Task: estimate the HSE06 result for an O atom (bonded to 2 Si at 1.60 to 1.67 Å with an angle of 142°; 1.6 Å from the defect's centre; 0.2 Å into the Si from the Si/SiO2 interface at the channel's lower face) at a Si dangling bond (backed by two Si and one O) (charge +1; 1.0 Å into the Si from the Si/SiO2 interface at the channel's lower face) in a stack of HfO2/SiO2 on Si(001) (model 2) (remark: one small model of the interface).
Answer: intrinsic-atomic-orbital (IAO) charge of O (ground state) -0.86 e

Q: What does r²SCAN give for a defect pair of a Ge dopant on a Zr site and an O interstitial (Ge(Zr)–O(i)) in monoclinic ZrO2 (charge +2, on the O site with 3 Zr at 2.05 to 2.16 Å, atom: Zr with 8 O at 2.06 to 2.34 Å, 2.3 Å from the defect)?
A: The Bader charge of Zr (ground state) is 2.68 e and the change in the Bader charge of Zr (from the perfect crystal) is 0.01 e.

Task: estimate the r2SCAN-D4//ωB97X-D3(BJ) result for the gas-phase dissociative ionization e⁻ + NbO(NH2)2 → NbO(NH2)⁺ + NH2 + 2 e⁻ (remark: not checked against measurements).
Answer: thermochemical threshold energy at 0 K 11.25 eV

Q: What does ωB97M-V//ωB97X-D3(BJ) give for loss of O⁻ from gaseous PO2Br⁻ to give POBr (remark: not checked against measurements)?
A: The dissociation energy at 0 K is 5.59 eV.